Relaxed structures from a DFT study of interstitial H near the interface of amorphous SiO2 on monolayer MoS2

They can include metastable forms and reference structures, such as a clean host or a free molecule. Learned potentials proposed many of the starting structures, and made any amorphous part.

A periodic cell (H9Mo16O86S32Si41, charge +1), relaxed in r2SCAN+rVV10:
184
Lattice="12.6898 0 0 0 10.9897 0 0 0 22.2049" pbc="T T T"
S 2.425 2.693 1.531
S 5.599 2.688 1.528
S 8.773 2.681 1.524
S 11.946 2.685 1.524
S 0.845 5.44 1.531
S 4.011 5.433 1.535
S 7.184 5.429 1.531
S 10.361 5.433 1.526
S 5.599 8.181 1.535
S 8.773 8.191 1.533
S 11.938 8.178 1.539
S 0.838 10.93 1.538
S 4.007 10.93 1.532
S 7.182 10.929 1.529
S 10.358 10.922 1.528
S 2.435 8.18 1.565
Mo 0.842 1.772 3.088
Mo 4.013 1.775 3.084
Mo 7.186 1.771 3.085
Mo 10.357 1.768 3.083
Mo 2.427 4.52 3.094
Mo 5.597 4.516 3.089
Mo 8.774 4.511 3.081
Mo 11.947 4.52 3.079
Mo 0.836 7.263 3.098
Mo 4.018 7.258 3.098
Mo 7.194 7.264 3.083
Mo 10.353 7.265 3.087
Mo 2.426 10.022 3.1
Mo 5.596 10.019 3.088
Mo 8.767 10.012 3.089
Mo 11.942 10.012 3.092
S 2.428 2.686 4.646
S 5.6 2.685 4.644
S 8.774 2.682 4.642
S 11.943 2.694 4.627
S 7.191 5.429 4.639
S 10.356 5.428 4.631
S 5.61 8.177 4.633
S 8.768 8.179 4.647
S 4.012 10.944 4.644
S 7.182 10.934 4.645
S 10.349 10.924 4.633
S 0.834 5.431 4.651
S 4.015 5.428 4.652
S 2.427 8.182 4.653
S 11.937 8.178 4.652
S 0.835 10.936 4.654
H 4.971 8.8 6.751
H 11.461 6.596 6.893
O 10.962 1.358 7.251
O 4.653 9.413 7.425
H 10.828 0.455 7.561
O 10.898 3.962 7.664
O 10.917 6.644 7.69
H 10.248 8.349 7.682
O 0.565 2.725 7.842
O 9.749 9.177 7.789
O 7.245 9.9 7.995
Si 11.61 2.573 8.057
Si 5.699 10.103 8.43
O 5.285 0.679 8.567
Si 10.738 5.292 8.573
Si 8.448 9.105 8.741
O 3.111 2.189 8.753
Si 1.552 2.294 9.032
O 7.992 7.589 9.103
O 9.274 5.319 9.248
Si 4.574 1.816 9.428
O 5.481 3.144 9.435
O 6.509 5.48 9.525
O 11.989 5.215 9.641
O 11.477 2.383 9.688
O 0.947 0.998 9.781
Si 7.971 6.147 9.799
O 5.608 9.456 9.91
O 1.511 3.683 10.162
H 2.468 3.987 10.242
O 8.769 9.83 10.15
Si 5.48 4.503 10.299
O 3.895 4.991 10.325
O 1.663 6.218 10.41
O 11.208 10.842 10.404
Si 12.155 1.149 10.497
Si 0.534 5.093 10.624
O 3.928 7.574 10.599
O 4.335 1.475 10.986
O 9.108 1.271 11.12
Si 3.159 6.265 11.055
Si 4.622 8.946 11.056
Si 9.708 10.745 11.053
O 3.453 10.04 11.321
O 8.078 6.103 11.413
O 5.818 4.382 11.877
O 12.494 1.555 12.02
O 10.543 5.995 11.968
Si 3.744 0.452 12.094
O 9.119 3.696 12.168
O 0.173 5.051 12.196
O 6.956 2.164 12.373
Si 8.582 2.176 12.363
Si 9.118 5.316 12.361
O 5.504 8.728 12.396
O 0.69 10.108 12.506
O 2.384 1.119 12.643
O 9.783 10.156 12.565
O 3.091 6.063 12.653
O 12.511 7.634 12.748
Si 0.852 0.687 12.912
Si 11.855 6.167 12.895
Si 6.041 3.305 13.068
O 4.818 0.102 13.255
Si 0.65 8.813 13.477
Si 5.82 9.839 13.546
O 7.339 10.348 13.503
O 9.05 1.384 13.716
O 4.633 2.786 13.681
O 2.176 8.288 13.713
Si 8.879 10.745 13.798
O 8.856 5.636 13.908
Si 2.758 6.813 14.064
O 6.87 3.903 14.328
O 0.471 0.907 14.448
O 11.399 5.981 14.432
O 1.587 6.048 14.902
O 4.135 6.903 14.914
O 0.007 9.322 14.885
O 5.544 9.162 14.971
Si 9.893 6.067 15.07
Si 4.031 2.86 15.198
O 2.795 3.871 15.178
O 9.373 10.135 15.187
O 9.358 7.522 15.511
Si 0.253 10.768 15.599
O 3.521 1.413 15.695
Si 6.746 3.684 15.938
Si 4.825 8.022 15.864
Si 1.799 4.845 15.986
O 5.166 3.435 16.21
O 9.896 5.021 16.294
Si 9.267 8.943 16.276
O 7.579 2.37 16.416
O 11.73 0.289 16.484
O 0.496 3.982 16.459
O 1.608 10.718 16.469
O 3.667 8.74 16.732
O 7.34 4.94 16.778
O 5.935 7.444 16.908
Si 2.653 0.866 16.951
O 7.877 9.166 17.101
O 10.549 8.962 17.239
O 2.466 5.452 17.335
Si 8.815 4.948 17.504
O 9.583 1.152 17.614
O 1.866 2.082 17.659
Si 8.336 2.135 17.848
Si 0.597 3.088 17.841
Si 11.145 0.881 17.866
O 3.643 0.138 17.992
Si 6.683 8.455 17.965
Si 3.864 9.527 18.143
O 11.955 2.25 18.198
O 8.922 3.574 18.343
O 9.129 6.21 18.431
O 5.459 9.392 18.53
O 12.686 8.559 18.715
Si 11.167 9.126 18.725
H 6.762 0.836 18.82
Si 2.125 5.279 18.934
O 7.317 1.604 18.98
O 0.978 4.116 19.032
O 11.266 10.732 19.023
O 2.736 8.945 19.136
O 7.41 7.872 19.285
O 1.565 6.646 19.547
H 3.919 4.093 19.57
Si 8.887 7.265 19.639
Si 1.332 8.241 19.596
O 10.114 8.339 19.689
O 3.456 4.91 19.77
O 8.867 6.562 21.085
O 0.949 8.773 21.068
H 8.099 6.047 21.349
H 1.617 8.696 21.762

A periodic cell (H9Mo16O86S32Si41, charge +1), relaxed in r2SCAN+rVV10:
184
Lattice="12.6898 0 0 0 10.9897 0 0 0 22.2049" pbc="T T T"
S 2.529 2.73 1.528
S 5.696 2.727 1.533
S 8.862 2.721 1.526
S 12.031 2.724 1.518
S 4.116 5.474 1.54
S 7.272 5.464 1.535
S 10.442 5.475 1.521
S 5.689 8.22 1.536
S 8.868 8.227 1.529
S 12.033 8.229 1.538
S 0.936 10.975 1.54
S 4.107 10.971 1.535
S 7.273 10.966 1.528
S 10.447 10.963 1.522
S 0.939 5.487 1.579
S 2.532 8.233 1.568
Mo 0.936 1.822 3.086
Mo 4.111 1.811 3.089
Mo 7.281 1.807 3.088
Mo 10.449 1.804 3.082
Mo 2.563 4.536 3.104
Mo 11.993 4.54 3.084
Mo 5.697 4.555 3.099
Mo 8.864 4.554 3.085
Mo 4.113 7.301 3.106
Mo 7.285 7.301 3.08
Mo 10.449 7.306 3.088
Mo 0.928 7.359 3.114
Mo 8.86 10.049 3.084
Mo 2.528 10.071 3.109
Mo 5.693 10.056 3.093
Mo 12.03 10.06 3.091
S 8.866 2.719 4.646
S 12.026 2.721 4.627
S 0.923 5.465 4.555
S 7.287 5.473 4.646
S 10.427 5.475 4.646
S 5.711 8.218 4.644
S 8.858 8.218 4.642
S 7.28 10.968 4.649
S 10.433 10.964 4.632
S 2.531 2.708 4.657
S 5.702 2.719 4.652
S 4.13 5.471 4.666
S 2.534 8.247 4.669
S 12.013 8.246 4.662
S 0.926 10.988 4.654
S 4.118 10.985 4.652
H 0.897 5.41 5.911
O 11.134 1.441 7.114
H 4.643 8.567 7.164
O 4.546 9.498 7.381
H 10.723 0.663 7.504
O 10.984 4.045 7.675
H 10.153 8.321 7.654
O 9.625 9.135 7.696
O 0.623 2.808 7.93
O 11.137 6.722 7.919
O 7.138 9.853 7.983
Si 11.68 2.633 8.061
H 11.968 7.128 8.186
Si 5.605 10.091 8.461
O 5.229 0.66 8.636
Si 10.83 5.303 8.699
Si 8.367 9.083 8.718
O 3.075 2.168 8.851
O 7.974 7.563 9.102
Si 1.528 2.358 9.222
O 9.304 5.318 9.212
O 5.493 3.125 9.433
Si 4.537 1.834 9.493
O 6.591 5.409 9.486
O 11.362 2.284 9.625
O 0.879 0.937 9.733
O 11.978 5.13 9.817
Si 8.007 6.118 9.798
O 5.512 9.327 9.876
O 8.707 9.837 10.099
O 4.024 5.112 10.249
Si 5.515 4.499 10.281
Si 12.104 1.087 10.448
O 1.298 3.464 10.402
O 11.154 10.77 10.38
O 1.627 6.061 10.452
O 3.691 7.634 10.656
Si 0.573 4.869 10.761
Si 3.127 6.191 11.043
Si 9.66 10.71 11.034
O 9.076 1.24 11.123
O 4.386 1.519 11.071
Si 4.503 8.941 11.065
O 3.422 10.122 11.295
O 8.108 6.078 11.411
O 5.846 4.36 11.866
O 12.403 1.477 11.99
O 10.55 5.964 12.015
Si 3.714 0.497 12.125
O 9.113 3.662 12.185
O 0.177 4.992 12.339
O 6.948 2.134 12.412
Si 8.571 2.143 12.375
Si 9.127 5.283 12.379
O 5.411 8.732 12.392
O 0.701 10.08 12.501
O 9.704 10.092 12.537
O 2.332 1.148 12.639
O 3.119 5.977 12.655
O 12.504 7.61 12.759
Si 0.806 0.671 12.879
Si 11.865 6.137 12.941
Si 6.03 3.296 13.065
O 4.743 0.088 13.313
Si 0.668 8.781 13.463
O 7.277 10.328 13.502
Si 5.753 9.825 13.551
O 9.04 1.331 13.717
O 4.622 2.787 13.694
O 2.193 8.243 13.678
Si 8.827 10.698 13.779
O 8.845 5.595 13.927
Si 2.757 6.758 14.031
O 6.846 3.905 14.335
O 0.426 0.887 14.423
O 11.379 6.011 14.482
O 1.567 6.033 14.888
O 4.113 6.854 14.925
O 0.036 9.29 14.882
O 5.514 9.124 14.975
Si 9.868 6.045 15.091
Si 4.02 2.858 15.206
O 2.781 3.862 15.204
O 9.326 10.081 15.169
O 9.279 7.474 15.557
Si 0.24 10.748 15.573
O 3.516 1.411 15.712
Si 6.726 3.679 15.938
Si 4.789 7.985 15.86
Si 1.766 4.84 15.976
O 5.149 3.431 16.23
O 9.882 4.996 16.32
Si 9.214 8.914 16.277
O 7.558 2.359 16.41
O 11.708 0.239 16.471
O 0.469 3.966 16.452
O 1.585 10.728 16.464
O 3.632 8.712 16.731
O 7.322 4.922 16.801
O 5.897 7.418 16.919
Si 2.634 0.864 16.952
O 7.834 9.162 17.117
O 10.498 8.934 17.244
O 2.407 5.465 17.337
Si 8.797 4.917 17.52
O 9.565 1.128 17.593
O 1.856 2.081 17.675
Si 11.126 0.852 17.839
Si 8.315 2.106 17.834
Si 0.572 3.073 17.83
O 3.609 0.116 18
Si 6.642 8.434 17.966
Si 3.827 9.505 18.133
O 11.938 2.219 18.179
O 8.896 3.537 18.358
O 9.11 6.162 18.477
O 5.416 9.364 18.544
O 12.633 8.518 18.744
Si 11.121 9.109 18.721
H 6.71 0.817 18.75
Si 2.074 5.27 18.928
O 7.299 1.547 18.96
O 0.926 4.107 19.029
O 11.239 10.713 19.014
O 2.697 8.921 19.133
O 7.373 7.842 19.284
H 3.96 4.173 19.4
O 1.52 6.622 19.588
Si 8.853 7.251 19.643
Si 1.297 8.22 19.597
O 3.415 4.883 19.749
O 10.069 8.335 19.705
O 8.821 6.575 21.112
O 0.958 8.777 21.083
H 8.112 5.949 21.286
H 1.718 8.912 21.657

A periodic cell (H9Mo16O86S32Si41, charge +2, net moment 1 μB), relaxed in r2SCAN+rVV10:
184
Lattice="12.6898 0 0 0 10.9897 0 0 0 22.2049" pbc="T T T"
S 2.419 2.708 1.509
S 5.587 2.7 1.511
S 8.76 2.695 1.504
S 11.933 2.703 1.498
S 4.002 5.45 1.514
S 7.169 5.44 1.514
S 10.348 5.448 1.502
S 0.837 5.457 1.502
S 2.431 8.19 1.521
S 5.586 8.196 1.51
S 8.76 8.203 1.509
S 11.93 8.19 1.506
S 0.833 10.941 1.504
S 4.003 10.947 1.505
S 7.169 10.944 1.508
S 10.342 10.939 1.498
Mo 0.829 1.787 3.05
Mo 11.935 4.54 3.049
Mo 4.001 1.786 3.062
Mo 7.175 1.783 3.063
Mo 10.347 1.78 3.055
Mo 2.415 4.538 3.064
Mo 5.584 4.528 3.067
Mo 8.765 4.527 3.057
Mo 0.832 7.286 3.059
Mo 4.005 7.278 3.071
Mo 7.18 7.279 3.055
Mo 10.342 7.278 3.057
Mo 2.421 10.028 3.06
Mo 5.585 10.031 3.063
Mo 8.755 10.025 3.059
Mo 11.93 10.024 3.051
S 2.406 2.702 4.619
S 5.589 2.697 4.618
S 8.767 2.696 4.613
S 11.938 2.712 4.59
S 4.002 5.445 4.622
S 7.18 5.445 4.61
S 10.347 5.446 4.605
S 0.825 5.454 4.614
S 2.417 8.201 4.62
S 5.6 8.195 4.609
S 8.758 8.192 4.612
S 11.929 8.198 4.61
S 0.826 10.945 4.606
S 7.172 10.943 4.616
S 10.342 10.934 4.594
S 4 10.951 4.609
H 1.03 2.699 7.039
O 11.06 1.345 7.166
H 4.576 8.645 7.151
O 4.565 9.586 7.347
H 10.758 0.489 7.502
H 11.964 6.867 7.558
O 10.966 3.978 7.68
H 10.212 8.417 7.677
O 9.682 9.228 7.734
O 11.051 6.668 7.792
O 0.62 2.681 7.924
O 7.166 9.87 7.977
Si 11.533 2.55 8.095
Si 5.632 10.106 8.454
O 5.288 0.681 8.677
Si 10.816 5.303 8.659
Si 8.397 9.118 8.726
O 3.101 2.147 8.867
O 8.04 7.582 9.076
O 9.309 5.314 9.206
Si 1.6 2.295 9.351
O 5.508 3.169 9.44
Si 4.599 1.854 9.525
O 6.596 5.454 9.495
O 11.434 2.278 9.668
O 11.998 5.14 9.743
O 0.898 0.902 9.778
Si 8.025 6.146 9.793
O 5.512 9.296 9.839
O 8.693 9.866 10.122
Si 5.534 4.539 10.306
O 4.036 5.135 10.278
O 1.268 3.483 10.363
O 1.647 6.07 10.438
O 11.152 10.766 10.404
Si 12.121 1.05 10.518
Si 0.562 4.918 10.736
O 3.685 7.662 10.704
O 9.11 1.272 11.134
O 4.406 1.571 11.098
Si 3.133 6.211 11.071
Si 4.527 8.963 11.066
Si 9.649 10.724 11.065
O 3.469 10.17 11.28
O 8.13 6.112 11.403
O 5.873 4.387 11.886
O 12.434 1.48 12.032
O 10.566 5.999 11.999
Si 3.748 0.525 12.147
O 9.132 3.694 12.18
O 0.169 5.011 12.307
O 6.966 2.16 12.414
Si 8.59 2.177 12.388
Si 9.143 5.318 12.377
O 5.455 8.778 12.38
O 0.742 10.095 12.53
O 2.354 1.18 12.631
O 9.704 10.116 12.563
O 3.101 5.977 12.676
O 12.538 7.63 12.766
Si 0.847 0.679 12.928
Si 11.875 6.167 12.936
Si 6.053 3.318 13.089
O 4.756 0.108 13.339
Si 0.698 8.791 13.493
O 7.29 10.373 13.534
Si 5.775 9.845 13.569
O 9.063 1.367 13.728
O 4.641 2.817 13.72
O 2.22 8.25 13.707
Si 8.84 10.736 13.813
O 8.86 5.633 13.922
Si 2.771 6.76 14.063
O 6.886 3.905 14.357
O 0.475 0.9 14.466
O 11.392 6.032 14.472
O 1.581 6.044 14.926
O 4.138 6.85 14.937
O 0.062 9.306 14.905
O 5.532 9.119 14.975
Si 9.884 6.074 15.092
Si 4.055 2.877 15.244
O 9.346 10.119 15.197
O 2.844 3.913 15.28
O 9.305 7.506 15.557
Si 0.27 10.757 15.614
O 3.52 1.432 15.725
Si 4.816 7.983 15.873
Si 6.779 3.67 15.962
Si 1.795 4.87 16.035
O 5.208 3.403 16.262
O 9.909 5.019 16.312
Si 9.23 8.939 16.293
O 7.631 2.36 16.426
O 11.732 0.257 16.497
O 0.513 3.97 16.5
O 1.61 10.738 16.509
O 3.659 8.712 16.741
O 7.36 4.92 16.823
O 5.929 7.42 16.926
Si 2.667 0.877 16.984
O 7.847 9.178 17.127
O 10.514 8.955 17.26
O 2.4 5.526 17.399
Si 8.843 4.927 17.527
O 9.603 1.116 17.669
O 1.901 2.088 17.728
Si 11.171 0.853 17.884
Si 8.367 2.12 17.866
Si 0.614 3.079 17.88
O 3.655 0.119 18.011
Si 6.666 8.436 17.982
Si 3.849 9.504 18.146
O 11.984 2.216 18.228
O 8.966 3.552 18.367
O 9.158 6.176 18.48
O 5.432 9.346 18.57
O 12.675 8.501 18.718
Si 11.164 9.099 18.727
H 6.724 0.881 18.782
O 7.325 1.602 18.989
Si 2.092 5.294 18.992
O 11.315 10.699 19.046
O 0.959 4.116 19.081
O 2.696 8.938 19.132
O 7.415 7.849 19.292
H 4.004 4.22 19.411
Si 8.893 7.257 19.649
Si 1.317 8.222 19.623
O 1.536 6.629 19.698
O 10.117 8.334 19.724
O 3.447 4.905 19.788
O 8.848 6.569 21.116
O 0.999 8.747 21.134
H 8.156 5.913 21.247
H 0.923 9.7 21.238

A periodic cell (H9Mo16O86S32Si41, charge -1), relaxed in r2SCAN+rVV10:
184
Lattice="12.6898 0 0 0 10.9897 0 0 0 22.2049" pbc="T T T"
S 0.899 0.106 1.49
S 4.066 0.106 1.487
S 7.236 0.105 1.483
S 10.416 0.099 1.478
S 8.832 2.849 1.485
S 2.481 2.86 1.486
S 5.659 2.855 1.486
S 12.003 2.853 1.484
S 0.9 5.604 1.492
S 4.07 5.6 1.497
S 7.238 5.588 1.497
S 10.42 5.597 1.489
S 2.495 8.345 1.525
S 5.655 8.346 1.487
S 11.999 8.34 1.492
S 8.833 8.351 1.484
Mo 0.899 1.938 3.044
Mo 4.071 1.941 3.037
Mo 7.245 1.935 3.042
Mo 10.417 1.931 3.04
Mo 8.836 4.678 3.045
Mo 12.003 4.686 3.044
Mo 7.248 7.431 3.035
Mo 10.412 7.429 3.045
Mo 5.654 10.181 3.045
Mo 8.824 10.174 3.034
Mo 12.001 10.174 3.041
Mo 2.484 4.686 3.051
Mo 5.654 4.68 3.051
Mo 0.893 7.429 3.056
Mo 4.083 7.426 3.058
Mo 2.485 10.19 3.056
S 0.89 0.11 4.608
S 4.072 0.124 4.596
S 7.242 0.104 4.6
S 10.402 0.089 4.578
S 5.657 2.847 4.603
S 8.835 2.845 4.603
S 2.485 2.85 4.603
S 12.002 2.857 4.588
S 0.894 5.597 4.611
S 4.073 5.595 4.613
S 7.248 5.6 4.6
S 10.414 5.598 4.604
S 5.675 8.346 4.598
S 8.823 8.345 4.596
S 11.993 8.348 4.608
S 2.487 8.351 4.611
O 11.129 1.372 7.065
H 4.117 8.743 7.243
O 4.459 9.641 7.221
H 10.724 0.575 7.42
O 10.983 3.94 7.701
O 9.596 9.058 7.718
H 10.169 8.273 7.751
O 7.062 9.719 7.898
O 0.615 2.638 7.997
O 11.179 6.624 8.049
Si 11.669 2.521 8.07
H 12.108 6.875 8.082
Si 5.532 9.998 8.39
O 5.327 0.575 8.746
Si 8.291 9 8.681
Si 10.856 5.177 8.762
O 3.026 1.873 8.957
O 7.949 7.477 9.093
O 9.313 5.244 9.236
Si 1.483 2.145 9.296
O 5.31 3.098 9.507
O 6.621 5.258 9.483
Si 4.524 1.705 9.581
O 11.28 2.108 9.607
O 5.299 9.005 9.629
O 0.772 0.724 9.757
Si 7.995 6.029 9.787
O 11.947 4.872 9.896
O 8.543 9.831 10.043
O 4.008 5.301 10.131
H 2.758 7.716 10.248
Si 5.396 4.533 10.271
O 1.614 5.847 10.406
Si 12.004 0.932 10.464
O 1.264 3.222 10.491
O 11.004 10.649 10.467
Si 0.613 4.694 10.793
Si 3.138 6.459 10.968
Si 9.472 10.667 11.029
O 8.965 1.226 11.107
O 4.452 1.314 11.147
Si 4.867 8.805 11.172
O 8.104 6.06 11.405
O 4.592 7.295 11.549
O 3.611 9.836 11.456
O 5.719 4.335 11.865
O 12.343 1.344 11.999
O 10.569 5.982 12.02
O 9.162 3.672 12.133
O 6.111 9.359 12.091
Si 3.744 0.29 12.178
Si 8.599 2.177 12.372
O 0.145 4.825 12.369
Si 9.149 5.29 12.352
O 6.985 2.192 12.523
O 0.639 9.959 12.511
O 9.397 10.057 12.534
O 2.319 0.955 12.553
O 2.809 5.99 12.582
Si 0.787 0.553 12.844
O 12.56 7.489 12.826
Si 11.904 6.019 12.941
Si 5.987 3.337 13.088
O 4.68 0.047 13.489
Si 0.659 8.7 13.522
Si 5.915 9.982 13.566
O 9.216 1.41 13.689
O 4.616 2.764 13.751
O 2.181 8.241 13.835
O 8.851 5.559 13.911
Si 8.862 10.813 13.877
Si 2.691 6.696 14
O 7.264 10.705 14.041
O 0.467 0.816 14.403
O 6.765 4.014 14.362
O 11.395 5.874 14.482
O 5.609 8.829 14.642
O 1.526 5.988 14.938
O 4.067 6.706 14.898
O 12.668 9.248 14.914
Si 9.889 5.988 15.065
O 9.531 10.096 15.149
Si 4.025 2.828 15.258
O 2.797 3.841 15.297
O 9.371 7.457 15.503
Si 0.241 10.709 15.57
Si 4.835 7.889 15.68
O 3.494 1.389 15.759
Si 6.72 3.691 15.945
Si 1.757 4.822 16.026
Si 9.305 8.902 16.209
O 7.622 2.38 16.335
O 5.17 3.36 16.294
O 9.856 4.958 16.312
O 11.74 0.266 16.477
O 0.475 3.921 16.512
O 3.762 8.786 16.513
O 1.578 10.671 16.478
O 5.934 7.377 16.789
O 7.31 4.902 16.864
Si 2.615 0.812 16.979
O 7.875 9.145 16.97
O 10.541 8.898 17.234
O 2.375 5.456 17.399
Si 8.807 4.873 17.537
O 9.566 1.076 17.589
O 1.827 2.002 17.738
Si 8.32 2.071 17.779
Si 6.69 8.399 17.817
Si 11.133 0.828 17.851
Si 0.569 3.027 17.883
O 3.602 0.047 18.006
Si 3.886 9.44 17.988
O 11.914 2.201 18.231
O 8.909 3.479 18.353
O 5.473 9.327 18.413
O 9.179 6.084 18.514
H 6.671 0.775 18.616
O 12.684 8.49 18.702
Si 11.169 9.07 18.706
O 7.249 1.506 18.851
O 2.774 8.721 18.92
Si 2.062 5.234 18.986
O 11.262 10.674 19.008
O 0.936 4.051 19.088
O 7.429 7.82 19.136
H 3.944 4.128 19.466
Si 1.361 8.183 19.536
Si 8.876 7.233 19.609
O 1.494 6.576 19.665
O 10.118 8.289 19.682
O 3.415 4.858 19.795
O 1.098 8.892 20.963
O 8.761 6.642 21.103
H 7.978 6.143 21.354
H 1.773 8.806 21.647

A periodic cell (H9Mo16O86S32Si41, charge +1), relaxed in r2SCAN+rVV10:
184
Lattice="12.6898 0 0 0 10.9897 0 0 0 22.2049" pbc="T T T"
S 2.112 2.727 1.628
S 5.275 2.715 1.617
S 8.45 2.712 1.601
S 11.629 2.72 1.599
S 0.533 5.474 1.615
S 3.691 5.462 1.622
S 6.866 5.457 1.603
S 10.045 5.464 1.603
S 5.278 8.212 1.613
S 8.456 8.219 1.601
S 11.628 8.211 1.606
S 0.525 10.96 1.61
S 3.691 10.969 1.619
S 6.858 10.961 1.606
S 10.037 10.956 1.598
S 2.123 8.211 1.652
Mo 0.52 1.8 3.163
Mo 3.697 1.803 3.183
Mo 6.868 1.801 3.167
Mo 10.038 1.799 3.156
Mo 5.281 4.546 3.172
Mo 8.457 4.543 3.157
Mo 2.108 4.557 3.187
Mo 11.627 4.558 3.157
Mo 0.519 7.3 3.177
Mo 3.703 7.287 3.182
Mo 6.879 7.292 3.154
Mo 10.037 7.297 3.158
Mo 5.278 10.049 3.171
Mo 8.448 10.042 3.159
Mo 11.623 10.046 3.162
Mo 2.11 10.055 3.181
S 2.093 2.717 4.743
S 5.29 2.718 4.733
S 8.459 2.715 4.719
S 11.625 2.733 4.691
S 0.509 5.472 4.736
S 3.703 5.461 4.74
S 6.878 5.463 4.716
S 10.033 5.464 4.71
S 2.112 8.217 4.736
S 5.301 8.201 4.706
S 8.453 8.21 4.718
S 11.615 8.218 4.721
S 0.513 10.963 4.728
S 3.696 10.966 4.732
S 6.867 10.961 4.723
S 10.025 10.956 4.702
H 4.838 8.797 6.903
H 1.13 2.662 6.955
H 11.855 6.669 7.116
O 11.142 1.26 7.202
O 4.664 9.599 7.409
H 10.856 0.401 7.547
H 10.353 8.435 7.64
O 11.054 3.93 7.653
O 11.093 6.62 7.705
O 9.837 9.25 7.751
O 0.721 2.639 7.854
O 7.295 9.858 7.971
Si 11.637 2.505 8.056
Si 5.768 10.109 8.463
Si 10.91 5.273 8.6
O 5.436 0.686 8.703
Si 8.534 9.115 8.711
O 3.217 2.139 8.813
O 8.189 7.576 9.056
O 9.424 5.287 9.206
Si 1.709 2.295 9.276
O 5.608 3.186 9.4
Si 4.706 1.866 9.494
O 6.71 5.468 9.458
O 11.564 2.283 9.644
O 12.1 5.148 9.684
O 1.025 0.906 9.752
Si 8.145 6.139 9.765
O 5.674 9.324 9.871
O 8.816 9.86 10.115
O 4.145 5.164 10.224
O 1.388 3.499 10.278
Si 5.637 4.558 10.256
O 1.751 6.088 10.39
O 11.28 10.771 10.39
Si 12.249 1.058 10.488
Si 0.67 4.925 10.664
O 3.788 7.689 10.659
Si 3.237 6.235 11.014
Si 4.641 8.976 11.049
Si 9.776 10.726 11.044
O 9.231 1.273 11.108
O 4.488 1.61 11.072
O 3.587 10.191 11.253
O 8.23 6.108 11.38
O 5.969 4.399 11.839
O 12.559 1.495 12.002
O 10.672 6.001 11.96
Si 3.861 0.545 12.118
O 9.248 3.694 12.154
O 0.278 5.009 12.241
Si 9.254 5.318 12.345
O 7.075 2.171 12.36
Si 8.699 2.179 12.352
O 5.528 8.761 12.389
O 0.847 10.101 12.492
O 9.826 10.126 12.547
O 2.469 1.178 12.636
O 3.215 5.996 12.622
O 12.649 7.627 12.716
Si 0.957 0.683 12.901
Si 11.99 6.161 12.883
Si 6.159 3.328 13.034
O 4.885 0.127 13.3
Si 0.801 8.792 13.447
O 7.398 10.35 13.506
Si 5.874 9.847 13.552
O 9.15 1.371 13.7
O 4.756 2.813 13.668
O 2.324 8.258 13.668
Si 8.944 10.737 13.787
O 8.979 5.63 13.892
Si 2.881 6.768 14.011
O 6.989 3.923 14.3
O 0.559 0.896 14.434
O 11.512 6.026 14.424
O 1.692 6.037 14.863
O 4.243 6.862 14.892
O 0.158 9.297 14.86
O 5.611 9.15 14.971
Si 10.007 6.082 15.054
Si 4.161 2.877 15.187
O 2.918 3.876 15.182
O 9.449 10.133 15.174
O 9.428 7.521 15.501
Si 0.38 10.742 15.576
O 3.661 1.427 15.688
Si 4.904 7.989 15.848
Si 6.874 3.698 15.907
Si 1.899 4.849 15.959
O 5.297 3.452 16.198
O 10.028 5.043 16.287
Si 9.334 8.942 16.261
O 7.707 2.377 16.372
O 0.607 3.968 16.432
O 1.746 10.716 16.427
O 11.86 0.233 16.482
O 3.743 8.691 16.73
O 7.473 4.942 16.763
Si 2.781 0.865 16.926
O 6.024 7.418 16.889
O 7.942 9.169 17.081
O 10.606 8.957 17.235
O 2.542 5.477 17.313
Si 8.946 4.943 17.491
O 9.705 1.139 17.563
O 1.986 2.072 17.642
Si 11.261 0.86 17.84
Si 8.462 2.126 17.8
Si 0.712 3.075 17.813
Si 6.762 8.434 17.944
O 3.755 0.114 17.968
Si 3.943 9.499 18.127
O 12.075 2.227 18.166
O 9.055 3.556 18.31
O 9.248 6.18 18.457
O 5.532 9.35 18.529
H 6.865 0.84 18.743
O 0.073 8.543 18.672
Si 11.247 9.12 18.709
O 7.44 1.587 18.928
Si 2.211 5.286 18.908
O 1.08 4.107 19.006
O 11.356 10.723 19.014
O 2.802 8.945 19.126
O 7.505 7.851 19.255
H 4.068 4.162 19.455
O 1.639 6.638 19.549
Si 8.981 7.261 19.633
Si 1.397 8.234 19.572
O 3.554 4.924 19.733
O 10.206 8.335 19.691
O 0.976 8.774 21.034
O 8.926 6.596 21.101
H 8.158 6.061 21.32
H 1.608 8.68 21.756
